| Formula | Case | Functional | Result |
|---|---|---|---|
| Tl4H3F | sheet | PBE | thickness d from the bottommost to the topmost atom 3.106 Å; a 5.221 Å; average distance between F and its 5 nearest neighbours 2.643 Å; average distance between H and its 5 nearest neighbours 2.622 Å |
| Sb4S3Te3 | neutral V_Sb defect (next to 1 S and 5 Te) in a sheet, 20 atoms per supercell | PBEsol | thickness d from the bottommost to the topmost atom 7.014 Å; mean radial shift ⟨Δr⟩ of the defect's first neighbours (negative if inward) -0.149 Å; maximum atomic displacement in the host lattice 0.983 Å |
| BiSb3Se2Te4 | neutral Sb_Te defect (site 1 of 4) in a sheet, 20 atoms per supercell | PBE | thickness d from the bottommost to the topmost atom 7.204 Å; mean radial shift ⟨Δr⟩ of the defect's first neighbours (negative if inward) -0.088 Å; maximum atomic displacement in the host lattice 0.173 Å |
| BiIr2NbS8 | neutral V_S defect (site 5 of 8) in a sheet, 36 atoms per supercell | r²SCAN | thickness d from the bottommost to the topmost atom 3.263 Å; mean radial shift ⟨Δr⟩ of the defect's first neighbours (negative if inward) -0.094 Å; maximum atomic displacement in the host lattice 0.400 Å |
| ZrTiSe2Te2 | I_Se defect (next to 2 Ti and 1 Zr) in a sheet, 12.5% I doping | PBE | thickness d from the bottommost to the topmost atom 3.615 Å; ⟨d⟩ from the doped site to its 3 NNs 2.971 Å; per-atom area change ΔA/A0 0.958 % |
| SnSeTe | As_Se defect in a sheet, 25% As doping | PBEsol | thickness d from the bottommost to the topmost atom 3.513 Å; ⟨d⟩ from the doped site to its 3 NNs 2.677 Å; per-atom area change ΔA/A0 -1.934 % |
| Nb2CS2 | Sb_S defect in a sheet, 7.14% Sb doping | PBEsol | thickness d from the bottommost to the topmost atom 6.167 Å; ⟨d⟩ from the doped site to its 3 NNs 2.902 Å; per-atom area change ΔA/A0 -0.115 % |
| nickel monohydride | thin (001)-oriented layer, approximately 7 Å thick, with Co on the outermost Ni sites | PBE | thickness d from the bottommost to the topmost atom 6.191 Å; nearest-neighbour distance from a substitution site to the rest of the slab 1.795 Å |
| platinum(IV) selenide | neutral V_Se defect in a sheet, 36 atoms per supercell | PBE | thickness d from the bottommost to the topmost atom 2.645 Å; mean radial shift ⟨Δr⟩ of the defect's first neighbours (negative if inward) -0.011 Å; maximum atomic displacement in the host lattice 0.068 Å |
| silicon ditelluride | In_Si defect in a sheet, 25% In doping | PBE | thickness d from the bottommost to the topmost atom 3.365 Å; ⟨d⟩ from the doped site to its 6 NNs 2.918 Å; per-atom area change ΔA/A0 3.739 % |
| SnSe2 | Br substituting for Se in a sheet, 7.14% Br | PBE | thickness d from the bottommost to the topmost atom 3.389 Å; ⟨d⟩ from the doped site to its 3 NNs 2.982 Å; per-atom area change ΔA/A0 0.943 % |
| Hf2Te3S3 | Se_S defect (next to 2 Hf and 2 Te) in a sheet, 16.7% Se doping | PBE | thickness d from the bottommost to the topmost atom 6.887 Å; ⟨d⟩ from the doped site to its 4 NNs 2.772 Å; per-atom area change ΔA/A0 1.308 % |